Task: estimate the DFT-r2SCAN result for CoAg (P4/mmm, no. 123) (remark: doubtful: it includes the strain energy of another functional's geometry).
Answer: ΔE_mix vs. Fm3̄m Ag and Fm3̄m Co 440.3 meV per atom